First-principles data

r2SCAN meta-GGA predicts that BeTlKF₆ in P2₁/m has an electrons per atom (filled shells, F 2p) of 5.6 and a band centre from the valence band top (filled shells, F 2p) of -1.28 eV. r2SCAN meta-GGA predicts that Zn₂Pt₅Pd in Pbam has an electrons per atom (filled shells, Pd 4d) of 9.3, a band centre from the Fermi level (filled shells, Pd 4d) of -2.98 eV, an electrons per atom (filled shells, Pt 5d) of 9.1, a band centre from the Fermi level (filled shells, Pt 5d) of -3.28 eV, an electrons per atom (filled shells, Zn 3d) of 10 and a band centre from the Fermi level (filled shells, Zn 3d) of -7.15 eV. r2SCAN with spin–orbit coupling predicts that Y₃LaS₆ in P2₁/m has a valence spin splitting of 0.00 meV, a valence spin splitting coefficient α of 0.00 eV Å, a conduction spin splitting of 0.00 meV and a conduction spin splitting coefficient α of 0.00 eV Å. r2SCAN meta-GGA gives Ir₂Ni₅Co₂ in P1̄ a volume of 11.6 Å³ per atom. r2SCAN meta-GGA gives In₅Pd₄Rh in P4/mmm a width of hyperbolic range of 0.00 eV and a mean interband ε2 from 800 to 2500 nm of 17. r2SCAN meta-GGA gives Y2MgCu in Cmcm an interband ε2 (0.5 eV) of 73, an interband ε2 (0.75 eV) of 48, an interband ε2 (1 eV) of 34, an interband ε2 (1.25 eV) of 20, an interband ε2 (1.5 eV) of 17 and an interband ε2 (2 eV) of 15. r2SCAN meta-GGA gives Al₂ZnCo₃ in P4/mmm a width of hyperbolic range of 0.00 eV and a mean interband ε2 from 800 to 2500 nm of 25. r2SCAN meta-GGA gives SnY in Cmcm an electrons per atom (filled shells, Y 4d) of 2.1, a band centre from the Fermi level (filled shells, Y 4d) of -1.92 eV, an electrons per atom (filled shells, Sn 5s) of 1.3, a band centre from the Fermi level (filled shells, Sn 5s) of -7.74 eV, an electrons per atom (filled shells, Sn 5p) of 2.9 and a band centre from the Fermi level (filled shells, Sn 5p) of -2.60 eV. r2SCAN meta-GGA gives ZnPt₂Ce in P6₃/mmc a field gradient Vzz (Zn) of 6.63 ×10²¹ V/m², a field gradient's asymmetry (Zn) of 0.00, a quadrupole coupling size (Zn) of 19.6 MHz and a highest NQR line (Zn) of 5.87 MHz. r2SCAN meta-GGA gives Ga₂RuMgBa in P4/mmm a unscreened plasma energy of free electrons of 3.22 eV, a least unscreened plasma energy over polarisations of 3.06 eV, a lowest plasmon of 11.86 eV, an interband onset of 0.55 eV, a sunlight absorbed by an opaque piece of 61 % and a daylight through a 10 nm film of 33 %. r2SCAN+U gives FrK2CrO4 in I-42m an energy above hull of 19 meV/atom, a density of 4.29 g/cm³ and a formation energy with spin-orbit coupling of -1.944 eV/atom. r2SCAN meta-GGA predicts that GaIr₅Mg₂Si₂ in P4/mbm has a mean Bader charge (Mg) of 1.67 e, a mean Bader charge (Ir) of -1.41 e, a mean Bader charge (Ga) of 0.68 e and a mean Bader charge (Si) of 1.52 e. r2SCAN+rVV10 gives Sn₃AgSe₆ in R3 a reflectance (450 nm) of 40 %, a reflectance (550 nm) of 40 %, a reflectance (633 nm) of 36 % and a reflectance (650 nm) of 36 %. r2SCAN+U gives Fe(SO4)F in C2/c a field gradient Vzz (F) of 11.4 ×10²¹ V/m² and a field gradient's asymmetry (F) of 0.22. r2SCAN+rVV10 gives SmCe₃Rb₄S₈ in R3̄m a volume of 29.3 Å³ per atom. r2SCAN+rVV10 gives SnC5ONH4SCl in P-1 a mean Bader charge (N) of -0.74 e, a mean Bader charge (H) of 0.12 e, a mean Bader charge (Sn) of 1.25 e, a mean Bader charge (C) of 0.13 e, a mean Bader charge (O) of -0.72 e and a mean Bader charge (S) of -0.21 e. r2SCAN+rVV10 gives ScTl₂P₂S₇ in C2 an electrons per atom (filled shells, Tl 6s) of 1.9, a band centre from the valence band top (filled shells, Tl 6s) of -3.76 eV, an electrons per atom (filled shells, Tl 6p) of 0.8, an electrons per atom (filled shells, Sc 3d) of 1.6, an electrons per atom (filled shells, P 3p) of 2.9 and an electrons per atom (filled shells, S 3p) of 4.6. r2SCAN+rVV10 gives C₁₂H₈Cl₂N₂Pb in C2/c a field gradient Vzz (Cl) of -4.12 ×10²¹ V/m², a field gradient's asymmetry (Cl) of 0.82, a quadrupole coupling size (Cl) of 8.14 MHz and a highest NQR line (Cl) of 4.50 MHz. r2SCAN+rVV10 shifted to the HSE06 gap predicts that Na3Sr2EuBiSb2 in Amm2 has a refractive index at long wavelengths of 2.82, an electronic permittivity of 7.94, a refractive index at 589 nm of 3.08, a birefringence at long wavelengths of 0.062, a birefringence at 589 nm of 0.059 and an onset of direct absorption at 1 per μm of 1.17 eV. r2SCAN meta-GGA gives RuGdSr₂O₆ in I4/m a net magnetic moment of 0.00 μB per atom. r2SCAN+rVV10 predicts that Ba3La3ScTe8 in R-3m has a volume of 39.0 Å³ per atom. r2SCAN meta-GGA predicts that TlY(SeO4)2 in P-3m1 has a field gradient Vzz (Tl) of -2.17 ×10²¹ V/m², a field gradient's asymmetry (Tl) of 0.00, a field gradient Vzz (Y) of -1.34 ×10²¹ V/m², a field gradient's asymmetry (Y) of 0.00, a field gradient Vzz (Se) of -7.33 ×10²¹ V/m² and a field gradient's asymmetry (Se) of 0.00. HSE06 hybrid DFT predicts that SrRhTeO6 in P-31c has a calculated band gap of 1.80 eV. r2SCAN+rVV10 gives Ca₅Si₂As₂ in Cmce an electrons per atom (filled shells, Si 3p) of 3.7, a band centre from the valence band top (filled shells, Si 3p) of -1.98 eV, an electrons per atom (filled shells, As 4s) of 1.8, a band centre from the valence band top (filled shells, As 4s) of -9.76 eV, an electrons per atom (filled shells, As 4p) of 4.9 and a band centre from the valence band top (filled shells, As 4p) of -1.62 eV.